* HfZrO4 (Pc), C on O's site next to interstitial H, polar orthorhombic phase, Hf and Zr in alternate (001) planes, charge 0, spin 1/2, on the O site with 2 Hf and 1 Zr at a mean 2.11 Å, about C1 symmetry, nucleus: Zr with 6 O at 2.05 to 2.29 Å and 1 C at 2.30 Å, 2.3 Å from the atom with the most spin: r²SCAN on HSE06 geometries (remark: this charge is never the stable one) e²qQ/h (⁹¹Zr) -21.2 MHz, integrated spin magnetization in the atom's Voronoi volume 0.045 electrons
* monoclinic ZrO2 (P21/c), interstitial H next to interstitial H, charge -1, spin 1/2, about C1 symmetry, nucleus: Zr with 7 O at 2.04 to 2.31 Å, 4.01 Å from the atom with the most spin: PBEsol on HSE06 geometries (remark: not checked against measurements; this charge is never the stable one) e²qQ/h (⁹¹Zr) -27.0 MHz
* tetragonal O₄SiZr (#141), nitrogen incorporated on the oxygen sublattice, charge 0, spin 1/2, about Cs symmetry, nucleus: Zr with 7 O at 2.12 to 2.30 Å and 1 N at 2.19 Å, 2.19 Å from the atom with the most spin: PBEsol on HSE06 geometries e²qQ/h (⁹¹Zr) -29.1 MHz, integrated spin magnetization in the atom's Voronoi volume -0.002 electrons
* Si, interstitial zirconium, charge +1, spin 3/2, about Td symmetry, nucleus: Zr with 10 Si at 2.52 to 2.81 Å, part of the defect and with the most spin: r²SCAN on HSE06 geometries (remark: not checked against measurements) e²qQ/h (⁹¹Zr) 0.00 MHz
* α-quartz SiO2 (P3221), Zr on Si's site next to a vacancy of O, charge +1, spin 1/2, about C1 symmetry, nucleus: Zr with 3 O at 1.89 Å, part of the defect, 3.03 Å from the atom with the most spin: PBEsol on HSE06 geometries (remark: this charge is never the stable one) e²qQ/h (⁹¹Zr) -38.2 MHz, integrated spin magnetization in the atom's Voronoi volume 0.280 electrons